Ru (0001), bare, reaction Ta(NMe2)5 → Ta(NMe2)4* + NMe2* (Ta(NMe2)5 = pentakis(dimethylamido)tantalum) at a full inhibitor layer of bis(dimethylamino)dimethylsilane (bound by SiMe2(NMe2)2 → SiC6H17N2* + ½ H2; 1.9 per nm²), less one molecule per cell,, 1.57 nm² supercell by optB88-vdW//r2SCAN+rVV10 (remark: not checked against measurements; the inhibitors move aside, over an unknown barrier; the top may be a constrained point on the way into the layer) → transition-state energy (relative to the separated reactants) 0.43 eV, shift of the transition-state energy by the inhibitor (inhibited less uninhibited surface, each at its best site) 1.97 eV